Calculated properties

At the transition-state theory on optB88-vdW//r2SCAN+rVV10 level, the reaction Hf(MeCp)2Me(OMe) → Hf(MeCp)2(OMe)* + Me* (Hf(MeCp)2Me(OMe) = methoxo(methyl)bis(methylcyclopentadienyl)hafnium) at a full inhibitor layer of 3-hexyne (bound by hexyne → C6H9* + ½ H2; 3.4 per nm²) on bare W(110) (1.48 nm² cell, gas at 10 Pa) (remark: not checked against measurements; a product has no bond to the surface, and might desorb; with estimated vibrations) shows a log₁₀ of the net reaction rate per surface site (s⁻¹) at 150 °C, side reactions ignored of -29.0, a log₁₀ of the net reaction rate per surface site (s⁻¹) at 250 °C, side reactions ignored of -24.5 and a log₁₀ of the net reaction rate per surface site (s⁻¹) at 350 °C, side reactions ignored of -21.4.
At the transition-state theory on rev-vdW-DF2//r2SCAN+rVV10 level, the reaction O-[C6H15Si]* + MoCl5 → O-MoCl4* + [C6H15Si]Cl at a full inhibitor layer of (tert-butyl)(dimethylamino)dimethylsilane (bound by SiMe2(tBu)(NMe2) + H* → SiC6H15* + C2H7N; 2.1 per nm²) on OH-terminated amorphous SiO2 (4.1 OH nm⁻²) (at a gas pressure of 10 Pa, in a 1.45 nm² simulation cell) (remark: not checked against measurements; a higher saddle may lie on the way; one patch of a glass that a learned potential made; the slab has a lower form; with estimated vibrations) shows a log₁₀ of the net reaction rate per surface site (s⁻¹) at 250 °C, side reactions ignored of -25.7, a log₁₀ of the net reaction rate per surface site (s⁻¹) at 400 °C, side reactions ignored of -20.3 and a log₁₀ of the net reaction rate per surface site (s⁻¹) at 550 °C, side reactions ignored of -16.8.
According to transition-state theory on r2SCAN+rVV10, the reaction [C2H3O2]* + MoO2Cl2 → Cl* + [C2H3O2]MoO2Cl* at a full inhibitor layer of acetic acid (bound by AcOH + OH* → C2H3O2* + H2O; 4.5 per nm²), less one molecule per cell, on hydroxylated m-ZrO2(-111) with 4.5 bridging OH/nm² (at a gas pressure of 10 Pa, in a 1.33 nm² simulation cell) (remark: not checked against measurements; from a constrained structure, not a true saddle; in the adsorbed product the ligand only bridges to the surface; the constraint may raise the top; the product can fall back, so it assumes a further step that takes 1 s; with estimated vibrations) has a log₁₀ of the net reaction rate per surface site (s⁻¹) at 250 °C, side reactions ignored of -14.2, a log₁₀ of the net reaction rate per surface site (s⁻¹) at 400 °C, side reactions ignored of -11.0 and a log₁₀ of the net reaction rate per surface site (s⁻¹) at 550 °C, side reactions ignored of -10.6.
According to transition-state theory on r2SCAN+rVV10, the reaction MoCl5 → MoCl4* + Cl* at a full inhibitor layer of ethanol (bound by EtOH + OH* → C2H5O* + H2O; 5.9 per nm²) on OH-terminated amorphous HfO2 (6.7 OH nm⁻²) (at a gas pressure of 10 Pa, in a 1.19 nm² simulation cell) (remark: not checked against measurements; a product has no bond to the surface, and might desorb; a surface atom is drawn up, over an unknown barrier; from a constrained structure, not a true saddle; one patch of a glass that a learned potential made; the product can fall back, so it assumes a further step that takes 1 s; with estimated vibrations) has a log₁₀ of the net reaction rate per surface site (s⁻¹) at 250 °C, side reactions ignored of -7.1, a log₁₀ of the net reaction rate per surface site (s⁻¹) at 400 °C, side reactions ignored of -6.0 and a log₁₀ of the net reaction rate per surface site (s⁻¹) at 550 °C, side reactions ignored of -6.7.
At the transition-state theory on optB88-vdW//r2SCAN+rVV10 level, the reaction MoO2(acac)2 → C10H13MoO6* + H* (by C-H scission; MoO2(acac)2 = bis(acetylacetonato)dioxomolybdenum) at a full inhibitor layer of aniline (bound by aniline → C6H6N* + ½ H2; 2.6 per nm²), less one molecule per cell, on bare molybdenum(110) (at a gas pressure of 10 Pa, in a 1.54 nm² simulation cell) (remark: not checked against measurements; assumes that the H is carried off; with estimated vibrations) shows a log₁₀ of the net reaction rate per surface site (s⁻¹) at 150 °C, side reactions ignored of -1.4, a log₁₀ of the net reaction rate per surface site (s⁻¹) at 250 °C, side reactions ignored of 1.4 and a log₁₀ of the net reaction rate per surface site (s⁻¹) at 350 °C, side reactions ignored of 3.2.
At the transition-state theory on optB88-vdW//r2SCAN+rVV10 level, the reaction Ru(cymene)(chd) → C16H21Ru* + H* (by C-H scission; Ru(cymene)(chd) = (1,3-cyclohexadiene)(p-cymene)ruthenium) at a full inhibitor layer of acetic acid (bound by AcOH → C2H3O2* + ½ H2; 7.6 per nm²) on bare Ru(0001) (1.57 nm² cell, gas at 10 Pa) (remark: not checked against measurements; from a constrained structure, not a true saddle; the final products' energy is unknown; the inhibitors move aside, over an unknown barrier; with estimated vibrations) shows a log₁₀ of the net reaction rate per surface site (s⁻¹) at 150 °C, side reactions ignored of -50.0, a log₁₀ of the net reaction rate per surface site (s⁻¹) at 250 °C, side reactions ignored of -41.0 and a log₁₀ of the net reaction rate per surface site (s⁻¹) at 350 °C, side reactions ignored of -34.8.
According to transition-state theory on r2SCAN+rVV10, the reaction N-H* + MoO2Cl2 → N-MoO2Cl* + HCl at a full inhibitor layer of CF3C2H4SH (bound by CF3C2H4SH + NH2* → C3H4SF3* + NH3; 3.4 per nm²) on amorphous Si3N4 with 4.3 NH2 and 4.3 NH per nm² (1.16 nm² cell, gas at 10 Pa) (remark: not checked against measurements; an unconfirmed saddle; its edge-sharing tetrahedra may be unusually reactive; one patch of a glass that a learned potential made; the separated products may be too high; the slab has a lower form; with estimated vibrations) has a log₁₀ of the net reaction rate per surface site (s⁻¹) at 250 °C, side reactions ignored of -9.6, a log₁₀ of the net reaction rate per surface site (s⁻¹) at 400 °C, side reactions ignored of -7.6 and a log₁₀ of the net reaction rate per surface site (s⁻¹) at 550 °C, side reactions ignored of -6.2.
At the transition-state theory on rev-vdW-DF2//r2SCAN+rVV10 level, the reaction RuCp2 → Ru(C5H5)* + C5H5* (RuCp2 = bis(cyclopentadienyl)ruthenium) on Cu2O(100) slab with 5.6 bridge-bonded OH per nm² (native Cu oxide model) (at a gas pressure of 10 Pa, in a 1.43 nm² simulation cell) (remark: this method missed its lab check on sticking probabilities; the product can fall back, so it assumes a further step that takes 1 s; with estimated vibrations) shows a log₁₀ of the net reaction rate per surface site (s⁻¹) at 150 °C, side reactions ignored of -36.0, a log₁₀ of the net reaction rate per surface site (s⁻¹) at 250 °C, side reactions ignored of -31.6, a log₁₀ of the net reaction rate per surface site (s⁻¹) at 350 °C, side reactions ignored of -28.6 and a log₁₀ of the net reaction rate per surface site (s⁻¹) at 450 °C, side reactions ignored of -26.4.
At the transition-state theory on optB88-vdW//r2SCAN+rVV10 level, the reaction [C4H9O3P]H* + MoO2Cl2 → [C4H9O3P]MoO2Cl* + HCl at a full inhibitor layer of butylphosphonic acid (bound by BuPO3H2 + OH* → PC4H10O3* + H2O; 3.4 per nm²) on amorphous MoO3 with 4.1 OH per nm² (a model of molybdenum's native oxide) (1.46 nm² cell, gas at 10 Pa) (remark: not checked against measurements; a chelated product may be lower; from a constrained structure, not a true saddle; one patch of a glass that a learned potential made; with estimated vibrations) shows a log₁₀ of the net reaction rate per surface site (s⁻¹) at 250 °C, side reactions ignored of 1.2, a log₁₀ of the net reaction rate per surface site (s⁻¹) at 400 °C, side reactions ignored of 0.7 and a log₁₀ of the net reaction rate per surface site (s⁻¹) at 550 °C, side reactions ignored of 0.4.
At the transition-state theory on rev-vdW-DF2//r2SCAN+rVV10 level, the reaction Ru(EtCp)2 → C14H17Ru* + H* (by C-H scission, on the surface's metal atoms; Ru(EtCp)2 = bis(ethylcyclopentadienyl)ruthenium) at a full inhibitor layer of butanal (bound by butanal → C4H7O* + ½ H2; 5.6 per nm²) on bare TiN(100) (1.78 nm² cell, gas at 10 Pa) (remark: not checked against measurements; a higher saddle may lie on the way; an unconfirmed saddle; assumes that the H is carried off; with estimated vibrations) shows a log₁₀ of the net reaction rate per surface site (s⁻¹) at 150 °C, side reactions ignored of -31.8, a log₁₀ of the net reaction rate per surface site (s⁻¹) at 250 °C, side reactions ignored of -25.9 and a log₁₀ of the net reaction rate per surface site (s⁻¹) at 350 °C, side reactions ignored of -21.9.
At the transition-state theory on rev-vdW-DF2//r2SCAN+rVV10 level, the reaction [C6H13S]* + HfCp(NMe2)3 → NMe2* + [C6H13S]Hf(C5H5)(NMe2)2 (HfCp(NMe2)3 = (cyclopentadienyl)tris(dimethylamido)hafnium) at a full inhibitor layer of hexanethiol (bound by HexSH → C6H13S* + ½ H2; 6.1 per nm²) on bare copper(111) (at a gas pressure of 10 Pa, in a 1.48 nm² simulation cell) (remark: not checked against measurements; a structure isn't fully relaxed; a surface atom is drawn up, over an unknown barrier; from a constrained structure, not a true saddle; the final products' energy is unknown; with estimated vibrations) shows a log₁₀ of the net reaction rate per surface site (s⁻¹) at 150 °C, side reactions ignored of -38.4, a log₁₀ of the net reaction rate per surface site (s⁻¹) at 250 °C, side reactions ignored of -31.6 and a log₁₀ of the net reaction rate per surface site (s⁻¹) at 350 °C, side reactions ignored of -26.9.
At the transition-state theory on HSE06-D3(BJ)//r2SCAN+rVV10 level, the reaction [C4H9O3P]H* + MoCl5 → [C4H9O3P]MoCl4* + HCl at a full inhibitor layer of butylphosphonic acid (bound by BuPO3H2 + OH* → PC4H10O3* + H2O; 3.4 per nm²), less one molecule per cell, on amorphous TiO2 with 4.1 OH per nm² (1.46 nm² cell, gas at 10 Pa) (remark: not checked against measurements; from a constrained structure, not a true saddle; one patch of a glass that a learned potential made; the products lie above the transition state; the reference layer relaxed to a lower form; with estimated vibrations) shows a log₁₀ of the net reaction rate per surface site (s⁻¹) at 250 °C, side reactions ignored of 4.0, a log₁₀ of the net reaction rate per surface site (s⁻¹) at 400 °C, side reactions ignored of 3.1 and a log₁₀ of the net reaction rate per surface site (s⁻¹) at 550 °C, side reactions ignored of 2.3.
According to transition-state theory on rev-vdW-DF2//r2SCAN+rVV10, the reaction O-[C3H9Si]* + MoCl5 → O-MoCl4* + [C3H9Si]Cl at a full inhibitor layer of (dimethylamino)trimethylsilane (bound by SiMe3(NMe2) + H* → SiC3H9* + C2H7N; 2.5 per nm²), less one molecule per cell, on a-Si2N2O surface with 1.7 NH2 nm⁻², 3.4 OH nm⁻² and 3.4 NH nm⁻² (at a gas pressure of 10 Pa, in a 1.18 nm² simulation cell) (remark: not checked against measurements; its edge-sharing tetrahedra may be unusually reactive; one patch of a glass that a learned potential made; the slab has a lower form; with estimated vibrations) has a log₁₀ of the net reaction rate per surface site (s⁻¹) at 250 °C, side reactions ignored of -19.6, a log₁₀ of the net reaction rate per surface site (s⁻¹) at 400 °C, side reactions ignored of -16.0 and a log₁₀ of the net reaction rate per surface site (s⁻¹) at 550 °C, side reactions ignored of -13.7.
According to transition-state theory on r2SCAN+rVV10, the reaction [C2H3O2]* + MoF6 → F* + [C2H3O2]MoF5* at a full inhibitor layer of acetic acid (bound by AcOH + OH* → C2H3O2* + H2O; 5.4 per nm²) on OH-terminated amorphous Al2O3 (7.2 OH nm⁻²) (at a gas pressure of 10 Pa, in a 1.11 nm² simulation cell) (remark: not checked against measurements; from a constrained structure, not a true saddle; one patch of a glass that a learned potential made; other bonds change too; the constraint may raise the top; the product can fall back, so it assumes a further step that takes 1 s; the reference layer relaxed to a lower form; the slab has a lower form; with estimated vibrations) has a log₁₀ of the net reaction rate per surface site (s⁻¹) at 250 °C, side reactions ignored of -26.1, a log₁₀ of the net reaction rate per surface site (s⁻¹) at 400 °C, side reactions ignored of -23.4 and a log₁₀ of the net reaction rate per surface site (s⁻¹) at 550 °C, side reactions ignored of -21.8.
According to transition-state theory on r2SCAN+rVV10, the reaction MoOF4 → MoOF3* + F* on amorphous WO3 slab with a surface OH density of 4.1 per nm², modeling the native oxide on tungsten (at a gas pressure of 10 Pa, in a 1.46 nm² simulation cell) (remark: this method missed its lab check on sticking probabilities; one patch of a glass that a learned potential made; other bonds change too; the product can fall back, so it assumes a further step that takes 1 s; with estimated vibrations) has a log₁₀ of the net reaction rate per surface site (s⁻¹) at 150 °C, side reactions ignored of -3.4, a log₁₀ of the net reaction rate per surface site (s⁻¹) at 250 °C, side reactions ignored of -5.2, a log₁₀ of the net reaction rate per surface site (s⁻¹) at 350 °C, side reactions ignored of -6.5 and a log₁₀ of the net reaction rate per surface site (s⁻¹) at 450 °C, side reactions ignored of -7.4.
According to transition-state theory on rev-vdW-DF2//r2SCAN+rVV10, the reaction [C4H9S]* + Ru(tmm)(CO)3 → [C4H9S]Ru(tmm)(CO)2* + CO (Ru(tmm)(CO)3 = tricarbonyl(trimethylenemethane)ruthenium) at a full inhibitor layer of butanethiol (bound by BuSH → C4H9S* + ½ H2; 6.1 per nm²) on bare Co(0001) (1.47 nm² cell, gas at 10 Pa) (remark: not checked against measurements; from a constrained structure, not a true saddle; the final products' energy is unknown; with estimated vibrations) has a log₁₀ of the net reaction rate per surface site (s⁻¹) at 150 °C, side reactions ignored of -91.0, a log₁₀ of the net reaction rate per surface site (s⁻¹) at 250 °C, side reactions ignored of -73.9 and a log₁₀ of the net reaction rate per surface site (s⁻¹) at 350 °C, side reactions ignored of -62.2.
At the transition-state theory on r2SCAN+rVV10 level, the reaction [C6H5N]H* + MoCl5 → [C6H5N]MoCl4* + HCl at a full inhibitor layer of aniline (bound by aniline + OH* → C6H6N* + H2O; 3.6 per nm²) on wurtzite CoO(0001) with 5.7 bridging OH per nm² (a model of native cobalt oxide) (at a gas pressure of 10 Pa, in a 1.40 nm² simulation cell) (remark: not checked against measurements; from a constrained structure, not a true saddle; its electronic state is in doubt; the adsorbed precursor is ionized, so this holds only at about one per cell; the separated products may be too high; with estimated vibrations) shows a log₁₀ of the net reaction rate per surface site (s⁻¹) at 250 °C, side reactions ignored of -1.2, a log₁₀ of the net reaction rate per surface site (s⁻¹) at 400 °C, side reactions ignored of 2.1 and a log₁₀ of the net reaction rate per surface site (s⁻¹) at 550 °C, side reactions ignored of 2.7.
At the transition-state theory on rev-vdW-DF2//r2SCAN+rVV10 level, the reaction O-[C3H9Si]* + Ru(EtCp)2 → O-Ru(EtCp)* + [C3H9Si]EtCp (Ru(EtCp)2 = bis(ethylcyclopentadienyl)ruthenium) at a full inhibitor layer of (dimethylamino)trimethylsilane (bound by SiMe3(NMe2) + H* → SiC3H9* + C2H7N; 3.4 per nm²) on OH-terminated amorphous InGaZnO4 (6.9 OH nm⁻²) (at a gas pressure of 10 Pa, in a 1.16 nm² simulation cell) (remark: not checked against measurements; crowded by its periodic images; from a constrained structure, not a true saddle; one patch of a glass that a learned potential made; the final products' energy is unknown; the slab has a lower form; with estimated vibrations) shows a log₁₀ of the net reaction rate per surface site (s⁻¹) at 150 °C, side reactions ignored of -67.7, a log₁₀ of the net reaction rate per surface site (s⁻¹) at 250 °C, side reactions ignored of -55.1 and a log₁₀ of the net reaction rate per surface site (s⁻¹) at 350 °C, side reactions ignored of -46.5.
According to transition-state theory on r2SCAN+rVV10, the reaction Si-H* + Hf(MeCp)2Me2 → Si-Hf(MeCp)2Me* + CH4 (Hf(MeCp)2Me2 = dimethylbis(methylcyclopentadienyl)hafnium) on Si(100)-2×1:H, with a single H on every dimer atom (at a gas pressure of 10 Pa, in a 1.18 nm² simulation cell) (remark: this method missed its lab check on sticking probabilities; crowded by its periodic images) has a log₁₀ of the net reaction rate per surface site (s⁻¹) at 150 °C, side reactions ignored of -8.5, a log₁₀ of the net reaction rate per surface site (s⁻¹) at 250 °C, side reactions ignored of -7.2, a log₁₀ of the net reaction rate per surface site (s⁻¹) at 350 °C, side reactions ignored of -6.3 and a log₁₀ of the net reaction rate per surface site (s⁻¹) at 450 °C, side reactions ignored of -5.7.